Calculated properties

## (001) TlCu4Te3 surface in Pmmm, no. 47
r²SCAN results
vacuum work function: 3.68 eV

## ZrSnSe4 in Imm2, no. 44
HSEsol results
computed minimum direct energy gap: 1.33 eV
computed band gap in the presence of spin-orbit coupling: 0.83 eV
ρ: 5.54 g cm⁻³
energy relative to competing phases: 36 meV atom⁻¹

## Na8Tl7Ni8CoF48 in P312, no. 149
HSE results
net magnetization: 0.28 Bohr magnetons per atom

## Dy4CrGa12 in Im-3m, no. 229
r²SCAN results
elastic shear modulus: 51 GPa
Young's modulus (Y): 126 GPa